H interstitial in low-density amorphous InGaZnO₄ (5.24 g/cm³), avg. over sites
functional: r2SCAN meta-GGA
remark: a learned potential made the glass; not checked against measurements; the RPA puts such levels lower in energy
charge transition level ε(+1/-1) below the CBM with the -1 state restricted to the hydride: -0.92 eV

unsupported (112) nanosheet comprising 8 cationic layers of t-HfO₂ (P42/nmc), indices based on a 3.6 × 3.6 × 5.2 Å unit cell, -1.5% in-plane biaxial strain, no adsorbates
functional: PBEsol on r2SCAN+rVV10 geometries
remark: not checked against measurements; it may have no barrier to the lower form; only metastable
γ_surf (mean of both faces, relative to the equally strained crystal): 1.64 J/m^2
total energy referenced to the zero-strain bulk monoclinic phase (space group P21/c): 599.5 meV per cation
vacuum-level difference ΔE_vac between the two sides (absolute value): 0.00 eV